Computed values

| compound | symmetry | case | functional | remark | ballistic conductance per width (Fermi level shifted by -0.2 eV) [G₀/nm] | ballistic conductance per width (Fermi level shifted by -0.1 eV) [G₀/nm] | ballistic conductance per width (Fermi level shifted by +0.1 eV) [G₀/nm] | ballistic conductance per width (Fermi level shifted by +0.2 eV) [G₀/nm] |
|---|---|---|---|---|---|---|---|---|
| Mo | No. 229 | freestanding (110) thin film (t = 2.9 nm), 13 atomic layers thick, top surface covered by an ordered nitrogen overlayer at 7.1 atoms nm⁻², T = 300 K, current ∥ [001] | PBEsol on rescaled r²SCAN geometries | not checked against measurements | 36.7 | 36.2 | 35.0 | 38.4 |